Computed values

rubidium in No. 139; HSE06; DOS near EF (about ±0.2 eV): 0.761 states/eV per atom; Fermi velocity averaged over the Fermi surface: 8.953 10⁵ m/s
AuNi4 in No. 166, at 8 gigapascals; PBEsol; DOS near EF (about ±0.2 eV): 1.478 states/eV per atom; electron spin polarization in an energy window around EF: -75.36 %; maximum local spin moment: 0.675 μ_B
B2 ruthenium aluminide in No. 221, (110) plane strained biaxially by +0.75%; r2SCAN+SOC; DOS near EF (about ±0.2 eV): 0.759 states/eV per atom; Fermi velocity averaged over the Fermi surface: 5.683 10⁵ m/s
Mn7Co in No. 225, fixed CoNi7 cell; AM05; DOS near EF (about ±0.2 eV): 1.347 states/eV per atom; electron spin polarization in an energy window around EF: 2.56 %; maximum local spin moment: 0.796 μ_B
SnPt2AlSr in No. 119; optB88-vdW; DOS near EF (about ±0.2 eV): 0.481 states/eV per atom
chromium phosphide in No. 109, fixed VP cell; LDA (VWN); DOS near EF (about ±0.2 eV): 1.073 states/eV per atom; Fermi velocity averaged over the Fermi surface: 2.178 10⁵ m/s; maximum local spin moment: 0.000 μ_B
In3IrLa in No. 107; PBEsol; DOS near EF (about ±0.2 eV): 0.583 states/eV per atom; G_Hill: 21.93 GPa; Hill-averaged Young's modulus: 60.28 GPa; elastic constant C11: 100.8 GPa; elastic constant C12: 72.86 GPa; elastic constant C13: 66.63 GPa
MoSbBi in No. 139; vdW-DF-cx; DOS near EF (about ±0.2 eV): 0.579 states/eV per atom
Ag3Mo in No. 47; SG4; DOS near EF (about ±0.2 eV): 0.701 states/eV per atom
Ag4PdSr in No. 187, (10-10) plane strained biaxially by -3%; HSE06; DOS near EF (about ±0.2 eV): 0.274 states/eV per atom; strain-induced change in total energy: 16.62 meV/atom; mean in-plane stress (negative in compression): -4.101 GPa
PtTiSi in No. 186; MS1; DOS near EF (about ±0.2 eV): 0.314 states/eV per atom; relative energy vs. the F-43m polymorph: 25.57 meV/atom
GaPt2Hf in No. 194, (11-20) plane strained biaxially by +1.5%; HISS; DOS near EF (about ±0.2 eV): 0.260 states/eV per atom; strain-induced change in total energy: 7.852 meV/atom; mean in-plane stress (negative in compression): 4.877 GPa
CoHfGe2 in No. 129, (110) plane strained biaxially by +4.5%; mBEEF; DOS near EF (about ±0.2 eV): 0.435 states/eV per atom
Cu3NiSc4 in No. 123; LDA; DOS near EF (about ±0.2 eV): 0.727 states/eV per atom
GaGeBi in No. 166; optPBE-vdW; DOS near EF (about ±0.2 eV): 0.192 states/eV per atom
Ti2V2Ir in I4/mmm; r2SCAN; DOS near EF (about ±0.2 eV): 0.954 states/eV per atom; Drude plasma energy ħω_p averaged over directions: 4.258 eV; Drude plasma frequency for light polarized in the basal plane: 4.859 eV; intraband plasma energy for polarisation parallel to the c axis: 2.678 eV; direction-averaged ρλ: 9.094 10⁻¹⁶ Ω m²; ρλ perpendicular to the c-axis: 6.952 10⁻¹⁶ Ω m²